formula; space group; system; functional; result
rhombohedral Zr2CSn; #166; on the lattice of Ti2CSn; HSE06; "D(E) averaged from about 0.2 eV below to about 0.2 eV above E_F 0.273 states/eV per atom; mean Fermi speed 6.278 10⁵ m/s"
trigonal ScGe2InSe5; #156; on the lattice of ScGe2BiSe5; rev-vdW-DF2; D(E) averaged from about 0.2 eV below to about 0.2 eV above E_F 0.342 states/eV per atom